First-principles data

amorphous SiO$_2$ (low density), one CO molecule, at one cell's lowest site, centred 3.05 Å from the nearest atom of the undisturbed glass, closest contact C to O 2.93 Å / PBE0-D3(BJ) on r²SCAN+rVV10 geometries (remark: not checked against measurements; the glass is a bond-switching model) / solution energy (relative to the free gas, negative if bound): -0.27 eV
InGaZnO$_4$ (amorphous, low density, 4.75 g/cm³), O atom (neighbours Ga at 1.96 Å (which has 4 O), In at 2.19 Å (5 O), In at 2.21 Å (5 O), In at 2.25 Å (5 O); 2.71 Å from the defect) at an O vacancy (charge +2; the missing O was bonded to 2 In, 1 Ga and 1 Zn; nearest metals Ga at 2.1 Å, In at 2.2 Å, In at 2.7 Å, Zn at 2.9 Å and Ga at 3.1 Å) / r²SCAN ΔSCF (remark: not checked against measurements; a learned potential made the glass; includes a lasting rearrangement of the glass; without the cell's charged background, about 0.2 eV higher per unit of positive charge) / E$_B$(O 1s) − ⟨E$_B$(O 1s, defect-free film)⟩: 1.13 eV
slab of Si(110) whose top-layer atoms are each capped with one H, etch step (*Si)(*SiH)2SiH + HF(g) + H2O(g) → (*SiH)2SiHF + *SiH + H2O(g) (HF breaking the Si-Si back bond, with H2O as the proton's relay), 1.25 nm² cell / r²SCAN+rVV10 / final-state length of the newly formed Si–F bond: 1.62 angstrom / final-state length of the newly formed Si–H bond: 1.49 angstrom
electron-impact dissociative attachment of NiHF gas forming NiH and F⁻ / r²SCAN-D4//ωB97X-D3(BJ) (remark: not checked against measurements) / thermodynamic threshold energy at 0 K: 1.26 eV
beta-gallium sesquioxide, N at the O position next to N at the O position, charge +1, spin 1/2, on the O site with 3 Ga at a mean 1.87 Å and the O site with 3 Ga at a mean 1.87 Å, about C2h symmetry, nucleus: O with 4 Ga at 1.87 to 2.08 Å, 2.7 Å from the atom with the most spin, mean of 4 alike / r²SCAN on HSE06 geometries (remark: this charge is never the stable one) / ¹⁷O quadrupole coupling constant: -2.30 MHz / site spin magnetisation (Voronoi-cell integration): 0.021 electrons
gas-phase protolysis NiCp2 + CH3OH → Ni(CH3O)Cp + CpH / r²SCAN-D4//ωB97X-D3(BJ) (remark: the same calculation in ωB97M-V missed its lab check on transition metals' reaction enthalpies) / H(products) − H(reactants) at 298 K: 95.8 kJ mol⁻¹
perovskite CaTiO3, (111) film at -2% biaxial strain, space group P21/c, pseudocubic axes a ≤ b ≤ c, single domain at 0 K and fixed strain / r²SCAN+rVV10 with PBEsol's Born charges and ε∞ (remark: this method missed its lab check; r2SCAN+rVV10 overestimates undoped CaTiO3's permittivity) / out-of-plane dielectric constant between fields of ±1 MV/cm: 163 / out-of-plane ΔP at 1 MV/cm: 14.32 μC/cm2 / electrostatic energy density stored at 1 MV/cm along the film normal: 6.45 J/cm³
Σ83 (735)[11-2] symmetric tilt grain boundary in bcc Mo / DFT-PBEsol (remark: not checked against measurements; the work of separation may be too high; may not be converged) / W$_{sep}$: 4.73 J/m^2
amorphous oxide of In and Zn in the atomic ratio 1:3, O atom (bonded to 1 In and 3 Zn; 2.70 Å from the defect) at interstitial H (charge -1; as H on metal; nearest metals Zn at 1.6 Å, Zn at 1.9 Å, In at 2.7 Å, Zn at 2.9 Å and Zn at 2.9 Å) / DFT-r2SCAN (remark: not checked against measurements; a learned potential made the glass; usually not the lowest form at this charge; includes a lasting rearrangement of the glass; without the cell's charged background, about 0.2 eV higher per unit of positive charge; with the core hole its sign may differ) / initial-state O 1s core-level binding energy shift relative to the O average in the defect-free film: 0.14 eV / initial-state oxygen 1s core-electron binding energy minus that of the same atom without the defect: 0.02 eV
the gas-phase dissociative electron attachment e⁻ + HfFCl2 → HfCl2 + F⁻ / CCSD(T)//ωB97X-D3(BJ) (remark: not checked against measurements; spin-contaminated) / thermodynamic threshold energy at 0 K: 3.39 eV
SiH$_2$F$_2$* dissociation to SiH$_2$F* + F* at the (111) surface of rhodium / rev-vdW-DF2 (remark: this method missed its lab check; it probably has a faster way to split; only an estimate, as no saddle converged; a reactant or product has no intact minimum) / transition-state energy relative to the gas-phase reactant: -0.17 eV
OH-terminated a-WO$_3$ (4.1 OH/nm²) as a model for tungsten native oxide, reaction C2H5O* → C2H4 + O* + H* at a full inhibitor layer of ethanol (bound by EtOH + OH* → C2H5O* + H2O; 3.4 per nm²), 1.46 nm² cell / transition-state theory on HSE06-D3(BJ)//r²SCAN+rVV10 (remark: r2SCAN+rVV10 missed its lab check on layers' densities and losses; a lower path may exist; may be too low, as electrons probably enter the slab's coarsely sampled conduction band; one patch of a glass that a learned potential made; the loss may only thin the layer; with estimated vibrations) / log10 of the site-normalized net reaction rate in s⁻¹ at 150 °C, with competing channels neglected: -7.7 / log10 of the site-normalized net reaction rate in s⁻¹ at 250 °C, with competing channels neglected: -3.7 / log10 of the site-normalized net reaction rate in s⁻¹ at 350 °C, with competing channels neglected: -1.0 / log10 of the site-normalized net reaction rate in s⁻¹ at 450 °C, with competing channels neglected: 1.0
reaction TaCl(OH)(g) + e⁻ → TaCl(g) + OH⁺(g) + 2e⁻ / r²SCAN-D4//ωB97X-D3(BJ) (remark: not checked against measurements; includes a large, rough spin-orbit shift; a ground state's spin is unsure) / thermodynamic threshold energy at 0 K: 18.87 eV
amorphous oxide of In and Zn in the atomic ratio 1:2, O atom (bonded to 1 In and 3 Zn at 1.92 to 2.18 Å), defect-free, quenched sample 1 / DFT-r2SCAN (remark: such values missed their lab check; a learned potential made the glass) / ¹⁷O quadrupolar coupling constant C_Q: -2.67 MHz / electric-field-gradient (EFG) asymmetry η: 0.18
N-Ga3 dangling bond near the polar GaN/Si$_3$N$_4$ interfaces, 0.9 Å into the GaN from interface 2, the N face, (000-1), of GaN against Si3N4, total charge 0, reaction: N• + H2 → N-H + H / LC-ωPBE (remark: one path at one site in one model; the released atom ends up bonded, not free; an end point may not be fully relaxed; more than one step, with one saddle converged; not checked against measurements) / apparent activation energy relative to the separated neutral dangling bond and gas-phase H$_2$: 0.51 eV
cubic gallium monoarsenide [F$\bar{4}$3m, No. 216], As substituting for Ga at the Ga core of a 90° Shockley partial, Burgers vector 1/6⟨112⟩, line along ⟨110⟩, glide plane (111), core structure: glide set, with the double-period reconstruction, one defect per 16.0 Å of line / DFT-r2SCAN / d$_{NN}$(As), bulk, q = +1: 2.55 angstrom / Löwdin atomic charge on As in the bulk (q = +1): 0.22 e / Hirshfeld magnetic moment of As in the bulk in charge state +1: 0.07 Bohr magnetons
amorphous AlF3, reaction Al* + 3 F* + 2 Ga(NMe2)3(g) → Al vacancy + AlF(NMe2)2(g) + 2 GaF(NMe2)2(g) at a top Al atom (originally bonded to 5 F), 1.39 nm² cell / rev-vdW-DF2//r²SCAN+rVV10 (remark: r2SCAN+rVV10 missed its lab check on which materials etch; one site of one small amorphous model) / ΔE$_{rxn}$ per atom removed (overall reaction): 4.21 eV
gadolinium- and silicon-doped Pca2_1 HfO$_2$ with the two dopants on 12.5% and 6.25% of the cation sites respectively and 3.12% of the O sites vacant for charge compensation, stress-free, one quasi-random Hf26Gd4Si2O62 cell, single domain, axis 1 the long one and 3 along the polarization as counted from fluorite / r²SCAN+rVV10 (remark: the polar phase is strongly distorted) / clamped-ion elastic stiffness constant c33: 433 GPa
P substituting for Ni at the Σ5 (210)[001] symmetric tilt grain boundary in CsCl-type NiAl, substituting for Ni 0.3 Å from the boundary plane, one solute atom per 0.73 nm² / DFT-r2SCAN (remark: not checked against measurements) / segregation energy relative to a substitutional site in bulk NiAl (negative = favorable segregation): -1.49 eV
orthorhombic zirconium disilicide [Cmcm, No. 63], Zr vacancy / RPBE + transition-state theory with r²SCAN vibrations (remark: the same calculation in r2SCAN missed its lab check on diffusion in compounds; a lower path may exist) / lg D of the migrating defect in the [100] direction (a axis), D in cm² s⁻¹, 300 °C: -41.3
free-standing Hf$_{0.5}$Zr$_{0.5}$O$_2$ slab (parent phase: tetragonal P42/nmc, orientation: (112), cation layers: 5), indexed on a 3.6 × 3.6 × 5.2 Å cell, Hf and Zr in alternate planes, bare / one-shot HSE06 on r²SCAN+rVV10 orbitals and geometries (remark: not checked against measurements) / energy of the parent bulk crystal relative to the bulk monoclinic (P21/c) phase: 125.9 meV per cation
Y-substituted wurtzite AlN (8.33% cation-site substitution), stress-free, one quasi-random Al44Y4N48 cell, uniform polarization reversal through the layered hexagonal structure / DFT-PBEsol / spontaneous polarization P$_s$ (half the switched charge along c): 125.7 μC/cm2
zincblende AlN with 41.7% Y cation substitution, stress-free, one quasi-random Al28Y20N48 cell / DFT-PBEsol (remark: not checked against measurements) / energy relative to the wurtzite phase: 99.9 meV per formula unit
gaseous BH2(NMe2), name: (dimethylamino)borane / PBE0-D3(BJ)//ωB97X-D3(BJ) / vertical ionisation energy (VIE): 9.50 eV
4H-carborundum, C vacancy next to Ti at the Si position, on the hexagonal site of C and the quasi-cubic site of Si, net spin 1 μB at charge -1 and 0 μB at charge -2 / r²SCAN + one-dimensional multiphonon theory with HSE06 coupling (remark: depends on where the coupling is taken; such values missed their lab check badly, and real capture can be far faster) / electron-capture cross section of the -1 charge state at room temperature, direct multiphonon process: 2.3e-18 cm²
tetragonal lead(II) titanate [P4mm, No. 99], Ru at the Ti position, in the growth that favours it most, with chemical potentials relative to the elements of 0 eV for Ru and -6.58 eV for Ti / r²SCAN with HSE06 band edges (remark: the defect may not keep this charge in a larger cell; not checked against measurements) / formation energy (charge +4, Fermi level at VBM): -0.36 eV
a-In–Ga–Zn–O with cation ratio In:Ga:Zn = 2:1:1, Ga atom (bonded to 4 O; 3.28 Å from the defect) at interstitial H (charge -1; as H on metal; nearest metals Ga at 1.6 Å, In at 2.1 Å, Ga at 2.9 Å, Ga at 3.3 Å and Ga at 3.7 Å) / DFT-r2SCAN (remark: such values missed their lab check; a learned potential made the glass; usually not the lowest form at this charge; includes a lasting rearrangement of the glass) / quadrupole interaction constant C_Q of the ⁷¹Ga nucleus: 4.9 MHz / electric-field-gradient (EFG) asymmetry η: 0.40
[In(NO$_3$)$_3$(H$_2$O)$_3$](aq), octahedral, singlet, ligand bound by 3 O; ligand, in any protonation state: nitrate / ωB97M-V/SMD//B3LYP-D4 with no outer waters / HOMO energy: -10.732 eV / lowest unoccupied molecular orbital (LUMO) energy (state may be diffuse): 0.211 eV / ΔG$_{solv}$ (implicit solvent): -158.0 kJ mol⁻¹ / μ: 8.01 D
the reaction CH* → C* + H* on Ru(10-11) / harmonic transition-state theory on rev-vdW-DF2 (remark: this method missed its lab check on barriers) / 200 °C forward rate constant, log10(k/s⁻¹): 5.1 / 300 °C forward rate constant, log10(k/s⁻¹): 6.6 / 400 °C forward rate constant, log10(k/s⁻¹): 7.6 / base-10 logarithm of the per-site reverse rate constant in s⁻¹ at 300 °C and unit coverages: 4.7
substitutional Cu at the Si site 2.1 Å below the Sc-terminated ScSi(010) surface, axes c < a < b / rev-vdW-DF2 (remark: this method missed its lab check on pure metals; run without spin, though it may be magnetic; reference state: run without spin, though it may be magnetic) / segregation energy E$_{seg}$ with respect to the same type of site at a depth of 5.4 Å (negative if this site is favoured): -0.20 eV
amorphous In-Ga-Zn oxide (In:Ga:Zn = 1:1:2), O atom (neighbours Ga at 1.88 Å (which has 4 O), Zn at 2.00 Å (4 O), In at 2.10 Å (4 O), Zn at 2.21 Å (5 O); 3.78 Å from the defect) at an O vacancy (charge +1; the missing O was bonded to 2 In and 2 Zn; nearest metals In at 2.0 Å, Zn at 2.0 Å, In at 2.5 Å, Zn at 2.6 Å and Zn at 3.5 Å) / DFT-r2SCAN (remark: not checked against measurements; a learned potential made the glass; this form is never the stable one in HSE06) / ¹⁷O Fermi contact term: -26.5 MHz / smallest-magnitude ¹⁷O A-tensor principal component: -18.3 MHz / intermediate-magnitude principal value of the ¹⁷O hyperfine tensor: -18.5 MHz / principal value of A(¹⁷O) with the largest magnitude: -42.7 MHz
gas-phase dissociative ionization e⁻ + Ir(acac)(cod) → Ir(cod) + acac⁺ (rearranged) + 2 e⁻, acac: acetylacetonato, cod: 1,5-cyclooctadiene / B2GP-PLYP-D3(BJ)//ωB97X-D3(BJ) (remark: not checked against measurements) / thermodynamic threshold energy at 0 K: 13.65 eV